crystal	symmetry	case	functional	remark	density of states N(E) averaged over approximately E_F ± 0.2 eV [states/eV per atom]
Al5RhRu4(110) slab	P4/mmm	8.4 Å film	r2SCAN+SOC	-	0.710
AgPd2Sc4	R-3m	-	r2SCAN+rVV10	-	0.746
GaIn3Te4(11-20) slab	R-3m	10.7 Å film	r2SCAN	-	0.150
CaNbRh2	-	(110) film, about 9 Å thick (on the ordered crystal's own axes), with Sr for the outermost Ca	PBEsol	-	0.797
Al5NiPt2Ru2(110) slab	P4/mmm	6.4 Å film	HSE06	doubtful	0.248
CHf2Ni	Cmcm	-	HISS	-	0.280
Ba2Mg6Sn3(10-10) slab	P-62m	15.1 Å film	r2SCAN	-	0.319
NaCl-type CTh(001) slab	-	7.9 Å film	r2SCAN	-	0.368
BiHf2SbTi2	I4mm	-	r2SCAN	-	0.588
Ca3Sr4Zn2(010) slab	C2/m	8.5 Å film	WC	-	0.914
CoTa2	I4/mcm	-	HSE06	-	0.643
GaGeLaZn2(010) slab	Imm2	8.6 Å film	r2SCAN	doubtful	0.477
GeSi5VW2	Fmm2	-	HSE06	-	0.265
Cu5Al2	R-3m	(0001) surface, 14.3 Å film	PBEsol	-	0.370
Ti4Zr(101) slab	I4/m	10.5 Å film	optB88-vdW	-	1.532
BaPdSr2(001) slab	Cmcm	20.7 Å film	r2SCAN+SOC	-	0.702